Calculated properties

HSE06+D3(BJ)-ATM gives SnSi₂GeO₈ [Pm] (remark: doubtful: it includes the strain energy of another functional's geometry) an alloy formation enthalpy from the P2/m parent compounds SnSi₃O₈ and SnGe₃O₈ of 13.00 meV per atom.